Simulation summary

La2ZnRhO6 (P21/c), (010) surface, 5.7 Å film | r2SCAN meta-GGA | magnetic moment 0.10 μB/atom
orthorhombic EuI2(001) surface (Pnma, #62), 8.2 Å thick film | r2SCAN meta-GGA | magnetic moment 2.33 μB/atom
cubic PuSb(001) surface (Fm-3m, #225), 6.1 Å thick film | optB86b-vdW | magnetic moment 2.52 μB/atom
tetragonal Fe2Co(110) surface (I4/mmm, #139), 4.0 Å thick film | HSE12s (remark: doubtful: the cells may be in different spin or electronic states, so their differences needn't come from the stated change) | magnetic moment 2.88 μB/atom
tetragonal Cs2IrFCl5(100) surface (I4mm, #107), 7.1 Å thick film | r2SCAN meta-GGA | magnetic moment 0.11 μB/atom
Y2Zn2Al, (100) surface slab, roughly 10 angstroms thick, using the ordered phase's crystallographic axes, outermost yttrium atoms replaced by gadolinium | HSE06 hybrid DFT | magnetic moment 1.10 μB/atom
tetragonal Ir3Co (I4/mmm, #139) | HSE06 hybrid DFT | magnetic moment 0.68 μB/atom
rhombohedral Ni3Cu(11-20) surface (R-3m, #166), 4.9 Å thick film | BEEF-vdW | magnetic moment 0.45 μB/atom